First-principles data

At the GGA-PBEsol level, PdCoGeSi [Pm] shows a mean Co–neighbor distance (10 nearest neighbors) of 2.589 Å.